First-principles data

Task: estimate the rev-vdW-DF2 result for Rh(acac)3 adsorbed on Rh(211) precovered with 10.1 H per nm² (1.78 nm² cell, acac: acetylacetonate).
Answer: shortest C–Rh bond length between adsorbate and surface 2.15 angstrom, shortest O–Rh bond length between adsorbate and surface 2.08 angstrom, r_max(C–C), adsorbate-internal bonds 1.51 angstrom, d_max(Rh-O) within the adsorbate 2.03 angstrom and d_max(C-O) within the adsorbate 1.38 angstrom